First-principles data

## CsLiNpBr6 (cesium lithium neptunium bromide) (space group P-31c, No. 163)
r²SCAN+U results
Bader volume averaged over Cs sites: 40.2 Å^3
Bader volume averaged over Li sites: 4.0 Å^3
Bader volume averaged over Np sites: 19.6 Å^3
Bader volume averaged over Br sites: 41.9 Å^3

## MnMo2Se4S2 (space group Cc, No. 9)
r²SCAN+rVV10 results
K/G: 1.49
longitudinal sound velocity vL: 3.86 km/s
sound velocity vT (shear mode): 2.30 km/s
mean acoustic wave velocity: 2.54 km/s
Debye temperature: 280 K
minimum lattice thermal conductivity κ_min: 0.65 W/mK

## Zr4Os2N (space group Fd-3m)
r2SCAN results
calculated SOC-corrected band gap: 0.00 eV

## Ba2IrAgN (barium iridium silver nitride) (space group P4/mmm, No. 123)
r²SCAN+rVV10 results
number of 2p electrons per nitrogen atom in filled states: 4.2
centroid of the occupied N 2p PDOS (EF = 0): -4.75 eV

## Zr3Si (zirconium silicide) (space group I4/mmm, No. 139)
r2SCAN results
intensity reflection coefficient at 450 nm: 48 %
intensity reflection coefficient at 550 nm: 52 %
intensity reflection coefficient at 633 nm: 58 %
intensity reflection coefficient at 650 nm: 58 %

## Mn2GeSe4 (space group I-4)
r²SCAN+rVV10 shifted to the HSE06 gap results
n(0): 2.62
electronic dielectric constant: 6.86
index of refraction n for 589 nm light: 2.91
long-wavelength birefringence: 0.035
optical birefringence at 589 nm: 0.027
E_onset (direct absorption, α = 1/μm): 2.29 eV

## NdAgP4O12 (space group P2_1/c, No. 14)
r2SCAN results
number of 2p electrons per oxygen atom in filled states: 4.9
oxygen 2p band centre (filled states only, valence band top at zero): -3.83 eV

## Sc2Ru5GeSi2 (space group P4/mbm, No. 127)
r2SCAN results
first-neighbor distance r(Ru–Si): 2.34 Å
first-neighbor distance r(Ru–Ge): 2.60 Å
first-neighbor distance r(Sc–Si): 2.73 Å